silicon (100) surface (2×1) whose dimers each carry one hydrogen atom and one OH group, with all the groups on the same side of the row, surface O atom (bonded to H and Si, and to B of the adsorbate; level with the adsorbate-free surface's top heavy atom) beside intact adsorbed BH3, 0.85 nm⁻² coverage / PBEsol ΔSCF on r2SCAN+rVV10 geometries (remark: its lab check passed, but had no case like this) / core-level O 1s binding energy (from the vacuum level of the adsorbate-free surface, calibrated to one measured line) 537.99 eV
Mo(110) with half a monolayer of O adsorbed at three-fold hollows in a (2×1) pattern, O atom (bonded to C, and to 2 Mo of the surface) of intact adsorbed acetic acid, 0.89 nm⁻² coverage / r2SCAN ΔSCF on r2SCAN+rVV10 geometries / core-level O 1s binding energy (from the Fermi level, calibrated to one measured line) 532.94 eV
hydroxylated α-Al2O3(0001) surface with 15.3 bridging OH groups per nm², surface O atom (bonded to H and 2 Al, and to Sn of the adsorbate; donating 2 H bonds to O; 0.1 Å above the adsorbate-free surface's top heavy atom) beside reacted SnF4 (split into F3HOSn (with OH from the slab, on O) and F (on Al)), 0.73 nm⁻² coverage / r2SCAN ΔSCF on r2SCAN+rVV10 geometries (remark: its lab check passed, but had no case like this; other products may be lower) / core-level O 1s binding energy (from the vacuum level of the adsorbate-free surface, calibrated to one measured line) 536.97 eV / core-level O 1s binding-energy shift (relative to the substrate's own line) 2.73 eV / initial-state part of the O 1s shift (relative to the substrate's own line) 2.48 eV / final-state (screening) part of the O 1s shift (relative to the substrate's own line) 0.25 eV
Si-terminated bare CoSi2(111) surface (outermost trilayer Si-Co-Si), O atom (in OH; bonded to H, and to Si and Co of the surface) of reacted CF3COOH (split into OH (on Co and Si) and C2F3O (on Co and Si)), 0.91 nm⁻² coverage / r2SCAN ΔSCF on r2SCAN+rVV10 geometries (remark: its lab check passed, but had no case like this; other products may be lower) / core-level O 1s binding energy (from the Fermi level, calibrated to one measured line) 531.98 eV
α-cristobalite SiO2(101) surface with 4.9 single silanol groups per nm², O atom (in C3H11HfO6Ti; bonded to Ti and Hf; accepting an H bond from O) of the adsorbed product of the step Hf-O-H* + Ti(OMe)4 → Hf-O-Ti(OMe)3* + MeOH (earlier: HfCl4 binds at O-H and loses Cl as HCl, then H2O replaces the grafted group's Cl with OH, releasing HCl (three times)), 0.61 nm⁻² coverage / r2SCAN ΔSCF on r2SCAN+rVV10 geometries (remark: its lab check passed, but had no case like this; the product may have lower forms) / core-level O 1s binding energy (from the vacuum level of the adsorbate-free surface, calibrated to one measured line) 536.14 eV / core-level O 1s binding-energy shift (relative to the substrate's own line) -1.83 eV / initial-state part of the O 1s shift (relative to the substrate's own line) -0.54 eV / final-state (screening) part of the O 1s shift (relative to the substrate's own line) -1.29 eV
pristine TiN(100), O atom (bonded to C, and to Ti of the surface; O-C 1.18 Å, O-surface Ti 2.25 Å; one of 2 alike) of intact adsorbed tricarbonyl(1,3-cyclohexadiene)ruthenium, 0.86 nm⁻² coverage / r2SCAN ΔSCF on r2SCAN+rVV10 geometries (remark: its lab check passed, but had no case like this) / core-level O 1s binding energy (from the Fermi level, calibrated to one measured line) 533.37 eV
amorphous InGaZnO4 surface with OH at an areal density of 6.9 nm⁻², surface O atom (bonded to 2 H and 2 Zn; donating an H bond to F, donating an H bond to O; 0.1 Å below the adsorbate-free surface's top heavy atom) beside reacted MoF6 (turned into F6MoO (with O from the slab, on In and Zn)), 0.86 nm⁻² coverage / HSE06 ΔSCF on r2SCAN+rVV10 geometries (remark: its lab check passed, but had no case like this; one small patch, and a learned potential made the glass; the surface is metastable, as it has a lower form; other products may be lower) / core-level O 1s binding energy (from the vacuum level of the adsorbate-free surface, calibrated to one measured line) 538.64 eV / core-level O 1s binding-energy shift (relative to the substrate's own line) 4.11 eV
bare MgO(100), surface O atom (bonded to 4 Mg, and to Ti of the adsorbate; 0.5 Å above the adsorbate-free surface's top heavy atom) beside intact adsorbed TiCl4, coverage 0.71 per nm² / PBEsol ΔSCF on r2SCAN+rVV10 geometries (remark: its lab check passed, but had no case like this; a bond of the surface opens) / core-level O 1s binding energy (from the vacuum level of the adsorbate-free surface, calibrated to one measured line) 535.94 eV / core-level O 1s binding-energy shift (relative to the substrate's own line) 1.90 eV
bare GaN(10-10), O atom (in C2H3O2; bonded to C, and to Ga of the surface; one of 2 alike) of reacted acetic acid (split into C2H3O2 (on Ga) and H (on N)), coverage 1.01 per nm² / r2SCAN ΔSCF on r2SCAN+rVV10 geometries (remark: its lab check passed, but had no case like this; other products may be lower) / core-level O 1s binding energy (from the vacuum level of the adsorbate-free surface, calibrated to one measured line) 537.53 eV
pristine monoclinic ZrO2(-111), O atom (in CHO2; bonded to C, and to Zr of the surface; one of 2 alike) of reacted HCOOH (split into CHO2 (on Zr) and H (on O)), 0.75 nm⁻² coverage / r2SCAN ΔSCF on r2SCAN+rVV10 geometries (remark: its lab check passed, but had no case like this; other products may be lower) / core-level O 1s binding energy (from the vacuum level of the adsorbate-free surface, calibrated to one measured line) 537.44 eV / core-level O 1s binding-energy shift (relative to the substrate's own line) 2.29 eV / initial-state part of the O 1s shift (relative to the substrate's own line) 0.98 eV / final-state (screening) part of the O 1s shift (relative to the substrate's own line) 1.31 eV
pristine wurtzite ZnO(10-10), O atom (in ClMoO2; bonded to Mo) of the adsorbed product of the step MoO2Cl2 → MoO2Cl* + Cl*, 0.75 nm⁻² coverage / PBEsol ΔSCF on r2SCAN+rVV10 geometries (remark: its lab check passed, but had no case like this; the product may have lower forms; less sure, as electrons probably drifted into a level that the hole pulls down) / core-level O 1s binding energy (from the vacuum level of the adsorbate-free surface, calibrated to one measured line) 536.48 eV / core-level O 1s binding-energy shift (relative to the substrate's own line) 0.87 eV
fluorinated (-111) surface of monoclinic HfO2 with 18.3 F atoms per nm², O atom (bonded to Ru; one of 3 alike) of intact adsorbed RuO4, 0.76 nm⁻² coverage / PBEsol ΔSCF on r2SCAN+rVV10 geometries (remark: its lab check passed, but had no case like this; the surface is metastable, as it has a lower form; a bond of the surface opens; less sure, as electrons probably drifted into a level that the hole pulls down) / core-level O 1s binding energy (from the vacuum level of the adsorbate-free surface, calibrated to one measured line) 539.07 eV / core-level O 1s binding-energy shift (relative to the substrate's own line) 1.24 eV